Simulation summary

## Si–Ge bond oxidation reaction between SiH(OH)2-GeH3 (cluster representation of SiGe) and the aqueous H2O2/HF system, 3 additional explicit water molecules, 1 M preassociated etchant, stepwise oxidation
ωB97M-V/SMD//B3LYP-D4 results
remark: this method missed its lab check
ΔG of the reactant complex vs. separated reactants (25 °C): 13.2 kJ mol⁻¹
relative Gibbs energy of TS1 (Si-O bond forming and H transfer, 25 °C, separated reactants taken as zero): 63.6 kJ mol⁻¹
ΔG for forming the first intermediate, an adduct, from the separate reactants at 25 °C: 62.1 kJ mol⁻¹
Gibbs energy ΔG of transition state 2 (transfer of hydrogen) relative to the infinitely separated reactants at 25 °C: 66.1 kJ mol⁻¹
relative Gibbs energy of the adduct INT2 (25 °C, separated reactants as zero): 45.1 kJ mol⁻¹
Gibbs energy of the third transition state relative to the separated reactants (Ge-O forming, Si-Ge breaking, O-O breaking and H transfer, 25 °C): 85.3 kJ mol⁻¹

## aqueous H3PO4 attack on the In-O bond joining In(OH)2(H2O) and OSn(OH)3 in a cluster model of an In/Ga/Zn/Sn oxide like IGZO or ITO, explicit solvation by 3 further H2O, 1 mol dm⁻³ etchant, mechanism in which the metal first coordinates the new ligand
PBE0-D3(BJ)/SMD//B3LYP-D4 results
remark: this method missed its lab check; includes the metal's uptake of water; the metal may hold too few waters; forms with a further bridge, which can be much lower, were left out
ΔG of the reactant complex vs. separated reactants (25 °C): -101.8 kJ mol⁻¹
free energy of the In–O bond-forming transition state TS1 relative to the isolated reactants at 25 °C: -94.1 kJ mol⁻¹
ΔG of the product complex vs. separated reactants (25 °C): -99.4 kJ mol⁻¹

## F⁻-induced rupture of the Si–Si bond in the model silicon cluster SiF3-SiH3 in water with NH4⁺ present, 3 extra explicit H2O, [preassociated etchant] = 1 M, associative mechanism
DLPNO-CCSD(T)/CBS//B3LYP-D4 plus ωB97M-V/SMD solvation results
remark: this method missed its lab check
ΔG of the reactant complex vs. separated reactants (25 °C): 34.9 kJ mol⁻¹
ΔG for forming the first intermediate, an adduct, from the separate reactants at 25 °C: -21.2 kJ mol⁻¹
ΔG of TS2 vs. separated reactants (Si–O formation, 25 °C): 8.2 kJ mol⁻¹
relative Gibbs energy of the adduct INT2 (25 °C, separated reactants as zero): 6.2 kJ mol⁻¹
TS3 Gibbs energy relative to the reactant asymptote, Si-Si bond rupture, 25 °C: 64.3 kJ mol⁻¹
free energy of the third intermediate, with the bond cleaved and a new group attached to the centre, with respect to the isolated reactants at 25 °C: 47.8 kJ mol⁻¹

## OH⁻-mediated Zr–O bond scission in the ZrO2 model cluster Zr(OH)2F-OZr(OH)3 in water, 3 more waters included explicitly, 1 mol dm⁻³ etchant, proceeds by hydrolysis
ωB97M-V/SMD//B3LYP-D4 results
remark: this method missed its lab check; includes the metal's uptake of water; the metal may hold too few waters; forms with a further bridge, which can be much lower, were left out
ΔG of the reactant complex vs. separated reactants (25 °C): -133.1 kJ mol⁻¹
free energy change from the separate reactants to the Zr-O bond-breaking transition state at 25 °C: -81.6 kJ mol⁻¹

## SiH-Si bond at a vertex of a ten-atom silicon cage with H caps, as on Si(111), under aqueous H2O2/HCl oxidation, 3 extra explicit H2O, preassociated etchant at 1 mol/L, concerted oxidation
ωB97M-V/SMD//B3LYP-D4 results
remark: this method missed its lab check
ΔG of the reactant complex vs. separated reactants (25 °C): 30.6 kJ mol⁻¹
transition-state Gibbs free energy relative to separated reactants, formation of 2 Si-O bonds with Si-Si and O-O cleavage and 2 H transfers at 25 °C: 131.4 kJ mol⁻¹
ΔG of the product complex vs. separated reactants (25 °C): -440.8 kJ mol⁻¹

## aqueous cleavage of the Si-O bond of Si(OH)3-OSO2OH (a cluster model of SiO2 in sulfuric acid) by H3PO4 with H3O⁺, 3 extra explicit H2O, [preassociated etchant] = 1 M, associative mechanism
ωB97M-V/SMD//B3LYP-D4 results
remark: this method missed its lab check
ΔG of the reactant complex vs. separated reactants (25 °C): -12.6 kJ mol⁻¹
relative Gibbs energy of TS1 (Si-O bond forming and H transfer, 25 °C, separated reactants taken as zero): 28.7 kJ mol⁻¹
ΔG for forming the first intermediate, an adduct, from the separate reactants at 25 °C: 16.6 kJ mol⁻¹
Gibbs energy ΔG of transition state 2 (transfer of hydrogen) relative to the infinitely separated reactants at 25 °C: 16.8 kJ mol⁻¹
relative Gibbs energy of the adduct INT2 (25 °C, separated reactants as zero): 6.9 kJ mol⁻¹
Gibbs free energy change from the isolated reactants to transition state 3 (silicon–oxygen bond scission) at 25 °C: 10.3 kJ mol⁻¹

## attack of aqueous F⁻ on the oxide of SiGe (modeled by the Ge(OH)3-OSiH3 cluster) with rupture of the Ge–O bond, no further explicit waters, etchant at 1 mol/L, associative path
PBE0-D3(BJ)/SMD//B3LYP-D4 results
remark: this method missed its lab check; with so few waters the separated reactants lie too high, so the etchant seems too reactive
ΔG of the reactant complex vs. separated reactants (25 °C): -40.9 kJ mol⁻¹
free energy of the Ge–F bond-forming transition state TS1 relative to the isolated reactants at 25 °C: -27.7 kJ mol⁻¹
Gibbs free energy change for forming the intermediate adduct from the separated reactants at 25 °C: -71.2 kJ mol⁻¹
ΔG_TS2 relative to the free reactants (Ge-O breaking, T = 25 °C): -6.9 kJ mol⁻¹
ΔG of the product complex vs. separated reactants (25 °C): -26.3 kJ mol⁻¹

## the aqueous cleavage of the Si-N bond of Si(OH)3-NH2 (a cluster model of silicon nitride) by OH⁻, 2 further explicit waters, etchant at 1 mol/L, associative path
PBE0-D3(BJ)/SMD//B3LYP-D4 results
remark: this method missed its lab check
ΔG of the reactant complex vs. separated reactants (25 °C): -9.2 kJ mol⁻¹
free energy of the Si–O bond-forming transition state TS1 relative to the isolated reactants at 25 °C: 42.1 kJ mol⁻¹
ΔG for forming the first intermediate, an adduct, from the separate reactants at 25 °C: 12.3 kJ mol⁻¹
Gibbs energy ΔG of transition state 2 (transfer of hydrogen) relative to the infinitely separated reactants at 25 °C: 21.0 kJ mol⁻¹
relative Gibbs energy of the adduct INT2 (25 °C, separated reactants as zero): 0.6 kJ mol⁻¹
TS3 free energy referenced to the free reactants (H transfer, 25 °C): 3.3 kJ mol⁻¹

## the aqueous cleavage of the Ga-P bond of Ga(OH)2(H2O)-PH2 (a cluster model of GaP) by H3PO4, no further explicit waters, etchant at 1 mol/L, a path on which the metal first binds the new group
ωB97M-V/SMD//B3LYP-D4 results
remark: this method missed its lab check; includes the metal's uptake of water; the metal may hold too few waters
ΔG of the reactant complex vs. separated reactants (25 °C): -31.5 kJ mol⁻¹
relative Gibbs energy of TS1 (Ga-O bond forming and H transfer, 25 °C, separated reactants taken as zero): -15.5 kJ mol⁻¹
relative free energy ΔG of IM1 at 25 °C (bond still intact, new ligand other than water at the metal centre, separated reactants taken as zero): -45.1 kJ mol⁻¹
ΔG(separated reactants → TS2) at 25 °C with 3 H transfers in TS2: 18.9 kJ mol⁻¹
Gibbs free energy of the second intermediate (bond intact, new non-water ligand on the metal) relative to the separated reactants at 25 °C: -26.1 kJ mol⁻¹
ΔG of the product complex vs. separated reactants (25 °C): -28.7 kJ mol⁻¹

## aqueous-phase rupture of the Si–N linkage in Si(CH3)(NH2)2-NHSiH3, a cluster mimicking SiCN, by a pair of HF molecules, 3 extra explicit H2O, [preassociated etchant] = 1 M, associative mechanism
LC-ωPBE-D3(BJ)/SMD//B3LYP-D4 results
remark: this method missed its lab check
ΔG of the reactant complex vs. separated reactants (25 °C): -9.6 kJ mol⁻¹
ΔG for forming the first intermediate, an adduct, from the separate reactants at 25 °C: -37.8 kJ mol⁻¹
relative Gibbs energy of the adduct INT2 (25 °C, separated reactants as zero): -72.6 kJ mol⁻¹
ΔG(TS3, Si–F formation) vs. separated reactants at 25 °C: -50.9 kJ mol⁻¹
free energy of adduct intermediate IM3 with respect to the isolated reactants at 25 °C: -83.5 kJ mol⁻¹
relative Gibbs energy of TS4 (hydrogen transfer, 25 °C, separated reactants taken as zero): -55.4 kJ mol⁻¹

## aqueous Si-O scission with F⁻ as the etching species (Si(OH)2F-OSi(OH)3 cluster for SiO2), no further explicit waters, etchant at 1 mol/L, associative path
DLPNO-CCSD(T)/CBS//B3LYP-D4 plus ωB97M-V/SMD solvation results
remark: this method missed its lab check; with so few waters the separated reactants lie too high, so the etchant seems too reactive
ΔG of the reactant complex vs. separated reactants (25 °C): -70.2 kJ mol⁻¹
free energy of the Si–F bond-forming transition state TS1 relative to the isolated reactants at 25 °C: -57.7 kJ mol⁻¹
Gibbs free energy change for forming the intermediate adduct from the separated reactants at 25 °C: -84.3 kJ mol⁻¹
G(TS2) − G(separated reactants) for Si–O bond breaking with H transfer at 25 °C: -18.2 kJ mol⁻¹
ΔG of the product complex vs. separated reactants (25 °C): -55.3 kJ mol⁻¹

## Ge–Si bond cleavage in Ge(SiH3)(OH)2-SiH3 (a cluster model of SiGe) by HF in aqueous solution, direct path (no adduct), 1 extra explicit water, 1 M etchant
PBE0-D3(BJ)/SMD//B3LYP-D4 results
remark: this method missed its lab check
ΔG of the reactant complex vs. separated reactants (25 °C): 13.7 kJ mol⁻¹
ΔGTS vs. isolated reactants (Ge–F formation + Ge–Si scission + H transfer, T = 25 °C): 186.9 kJ mol⁻¹
ΔG of the product complex vs. separated reactants (25 °C): -9.7 kJ mol⁻¹